The (110) surface plane of WRu3Si2 in P4/mmm (8.1 Å thick film) was studied in DFT-LDA, where its WF equals 5.05 eV.